Calculated properties

kyanite-type Al2GeO5 (space group P-1), (010) surface / r2SCAN / surface energy per unit area: 1.3 J m-2
ordered ZnTe₀.₇₅Se₀.₂₅ (space group P4̄3m), (100) face / r2SCAN+rVV10 / surface energy per unit area: 0.6 J m-2
In8CAs7HS31 (space group P1), (-111) surface / r2SCAN+rVV10 / surface energy per unit area: 0.4 J m-2
Re₃CoSi₄ (space group R3), (101̄4) face, without spin polarization / r2SCAN / surface energy per unit area: 2.5 J m-2